formula, space group, case, functional, remark, result, measured
MnCd2S3, Imm2, -, PBE, -, effective mass of electrons 0.10 mₑ, -
cubic barium fluoride, -, "neutral Li interstitial defect, supercell of 24 atoms", HSE06@PBE, -, calculated max. energy gap near EF 7.535 eV; calculated highest occupied to lowest unoccupied eigenvalue gap 0.930 eV; total magnetic moment per cell 1 Bohr magnetons; highest spin magnetic moment among all atomic sites 0.032 Bohr magnetons, "undoped BaF2 (cubic fluorite, Fm-3m): band gap = 11.0 eV"
La3LuTe12, -, sheet, PBE, -, workfunction 4.9 eV, -
molybdenum phosphide, P3m1, "neutral P self-interstitial, supercell of 36 atoms", LDA, -, D(E) averaged from about 0.4 eV below to about 0.4 eV above EF 0.421 states/eV per atom, -
MoCoSi, F-43m, "(110) surface, 7.8 Å film", PBE, doubtful: the gap is so narrow that the bands may be crossed or inverted, calculated Eg^dir 0.284 eV, -
orthorhombic nickel monosilicide, Pnma, "(001) facet, 8.3 Å thick", PET-OMAD-S (machine-learned potential), -, surface energy γ 2.0 J m⁻², -
SnGeSb4Te8, Cm, -, HSE06@PBE, "doubtful: the step to a band edge, which was taken from another method's bands, may not hold here", calculated Eg^dir 0.200 eV, -
Ga3InSe3S, P3m1, "As on the Se site (site 1 of 3), on 1 of 12 sublattice sites", LDA, "doubtful: the moment doesn't fit the electron count, so bands are partly filled on this k-mesh", total magnetic moment per cell 0.556 Bohr magnetons; highest spin magnetic moment among all atomic sites 0.045 Bohr magnetons, -
SnGe7, P-43m, -, PBE, -, a-axis length 5.881 Å, -
Zn5CdO6, P3m1, "Fe on the Zn site (site 1 of 5), on 1 of 15 sublattice sites", PBEsol, "doubtful: the moment doesn't fit the electron count, so bands are partly filled on this k-mesh", total magnetic moment per cell 4.6 Bohr magnetons; highest spin magnetic moment among all atomic sites 3.848 Bohr magnetons, -
CrCoSi2, P2_1, "(001) facet, 13.7 Å thick", PBE, -, D(E) averaged from about 0.2 eV below to about 0.2 eV above EF 0.654 states/eV per atom; spin polarisation in the vicinity of the Fermi level -21.37 %; highest spin magnetic moment among all atomic sites 2.636 Bohr magnetons, -
AgCuI2, P-4m2, -, PBE, -, calculated bandgap energy 1.0 eV, -
AuNi, C2/m, "(001) facet, 12.9 Å thick", vdW-DF-C09, -, workfunction 5.0 eV, -
HZO, Pc, -, GW (G0W0 from PBE), -, calculated bandgap energy 5.5 eV, -
hcp Ni, P63/mmc, "(10-10) surface, 8.5 Å film", vdW-DF-cx, -, workfunction 4.8 eV, Ni (Fm-3m): work function = 5.15 eV (clean metal electrode)
Ni3Pt2, C2/m, "(001) facet, 12.4 Å thick", MEAM (force field), -, surface energy γ 2.0 J m⁻², -
Sb2Se2Te, R3m, "atomically thin sheet, 2 layers thick", r2SCAN+D4, doubtful, IP 4.6 eV, -
GeSi5, Pmma, "As on the Si site (site 2 of 5), on 1 of 40 sublattice sites", PBEsol, -, calculated max. energy gap near EF 0.331 eV; calculated highest occupied to lowest unoccupied eigenvalue gap 0.000 eV, -
PdCoGe2, P2_1, -, PBE, doubtful: it includes the strain energy of another functional's geometry, formation energy from the elements -0.1 eV/atom, -
CrN, P-6m2, -, PBE, -, a-axis length 2.679 Å; lattice constant c 2.594 Å; density 6.796 g/cm³; nearest-neighbor distance averaged over all atoms 2.019 Å; minimum interatomic distance 2.019 Å, "CrN (cubic, Fm-3m): density = 6.141 g/cm³ (X-ray density)"
TiSiGe, C2/m, "(100) surface, 20.6 Å film", LDA, -, workfunction 4.3 eV, -
GeSi2N4, P2_1/m, "(010) facet, 7.5 Å thick", HSE06@PBE, -, electron affinity (EA) 4.5 eV, -
CoFe7, Im-3m, -, rVV10, -, D(E) averaged from about 0.4 eV below to about 0.4 eV above EF 0.843 states/eV per atom; spin polarisation in the vicinity of the Fermi level 17.89 %; highest spin magnetic moment among all atomic sites 2.397 Bohr magnetons, -
monoclinic zinc tungstate, -, "(001) facet, 4.9 Å thick", LDA, -, IP 8.0 eV, -